Calculated properties

1. Rh(Me-amd)(CO)2 adsorbed on Rh(111) precovered with 11.4 Al per nm², 1.57 nm² cell, Me-amd: N,N'-dimethylacetamidinate: optB88-vdW//rev-vdW-DF2 (remark: the same calculation in rev-vdW-DF2 missed its lab check on clean surfaces; the surface itself rearranges; the layer rearranges into a higher form than its reference, and a lower one may exist; an adsorbed state may be short-lived; it may split as it lands; the layer has a lower arrangement that the search missed; the search may have missed a lower arrangement of the layer) binding energy to the surface (negative if bound) -3.75 eV
2. MoCl$_{5}$ on a GaN(0001) slab with NH$_{2}$ on three out of four top Ga atoms and NH$_{3}$ on the others, 0.95 intact molecules per nm²: RPBE-D3//r2SCAN+rVV10 (remark: not checked against measurements; the gap nearly closes, so it's sensitive to the cell and method; the slab has an unscreened polarization field) ΔE$_{ads}$ (negative means binding) -0.64 eV
3. SiH(CH$_{3}$)$_{3}$ on the (110) surface of molybdenum precovered with 7.1 CH$_{3}$ species per nm², simulation cell of 1.12 nm² in the surface plane: RPBE//rev-vdW-DF2 (remark: the same calculation in rev-vdW-DF2 missed its lab check on clean surfaces) binding energy to the surface (negative if bound) 0.32 eV
4. (CH$_{3}$)$_{3}$CNH$_{2}$ on ruthenium(0001) with a chd precoverage of 1.9 per nm², 1.59 nm² cell, chd: 1,3-cyclohexadiene: RPBE//rev-vdW-DF2 (remark: the same calculation in rev-vdW-DF2 missed its lab check on clean surfaces) binding energy to the surface (negative if bound) 0.20 eV
5. Sn(NMe2)4 adsorbed on fluorinated bixbyite In2O3(111), with 3.4 bridging F per nm², 0.56 intact molecules per nm²: HSE06-D3//r2SCAN+rVV10 (remark: not checked against measurements; a bond of the surface opens) ΔE$_{ads}$ (negative means binding) -2.82 eV
6. SiH$_{4}$ on the (211) surface of iridium precovered with 12.8 fluorine atoms per nm², simulation cell of 1.09 nm² in the surface plane: optB88-vdW//rev-vdW-DF2 (remark: the same calculation in rev-vdW-DF2 missed its lab check on clean surfaces; the layer rearranges into a higher form than its reference, and a lower one may exist; a pose with a barely broken bond is lower; an adsorbed state may be short-lived; it may split as it lands) binding energy to the surface (negative if bound) -0.66 eV
7. SiH$_{3}$CH$_{3}$ on Si-terminated CoSi$_{2}$(111) with a preadsorbed CH$_{2}$CHCH$_{2}$ density of 6.3 × 10¹⁴ cm⁻², simulation cell of 1.12 nm² in the surface plane: RPBE//rev-vdW-DF2 (remark: the same calculation in rev-vdW-DF2 missed its lab check on clean surfaces; the surface itself rearranges; the search may have missed a lower arrangement of the layer) binding energy to the surface (negative if bound) 0.14 eV, change in adsorption energy relative to the clean surface (positive = weaker binding) 0.00 eV
8. CH$_{3}$ on Al-terminated NiAl(100): optB88-vdW//rev-vdW-DF2 (remark: the same calculation in rev-vdW-DF2 missed its lab check) binding energy to the surface (negative if bound) -2.72 eV, formation energy ΔE$_{f}$ with respect to gaseous CH$_{4}$ and H$_{2}$ -0.31 eV
9. Ru(chd)(CO)3 adsorbed on Ru/Si-terminated CsCl-type RuSi(110), chd: 1,3-cyclohexadiene: r2SCAN+rVV10//rev-vdW-DF2 (remark: the same calculation in rev-vdW-DF2 missed its lab check) binding energy to the surface (negative if bound) -2.00 eV, ΔE$_{form}$ (ref. Ru(s), CH$_{4}$(g), H$_{2}$O(g), H$_{2}$(g)) 11.59 eV
10. Co(Me-amd)2 adsorbed on Co/Si-terminated CoSi(100) precovered with 10.2 H per nm², 1.56 nm² cell, Me-amd: N,N'-dimethylacetamidinate: r2SCAN+rVV10//rev-vdW-DF2 (remark: the same calculation in rev-vdW-DF2 missed its lab check on clean surfaces; the energy of spin polarization is rev-vdW-DF2's; the slab's lower magnetic state isn't used; may be bound too weakly, as this method favours another spin) binding energy to the surface (negative if bound) -3.24 eV, change in adsorption energy relative to the clean surface (positive = weaker binding) 1.73 eV
11. SF6 adsorbed on bare GaAs(110), coverage 0.74 per nm², intact: HSE06-D3//r2SCAN+rVV10 (remark: the same calculation in r2SCAN+rVV10 missed its lab check; at best metastable, as a reacted form is lower in r2SCAN+rVV10) ΔE$_{ads}$ (negative means binding) -0.28 eV
12. Nb(CH3)3Cl2 adsorbed on Si-terminated NbSi2(10-12) precovered with 9.8 H per nm², 1.53 nm² cell: optB88-vdW//rev-vdW-DF2 (remark: the same calculation in rev-vdW-DF2 missed its lab check on clean surfaces; the layer rearranges into a higher form than its reference, and a lower one may exist) binding energy to the surface (negative if bound) -0.96 eV, change in adsorption energy relative to the clean surface (positive = weaker binding) 0.60 eV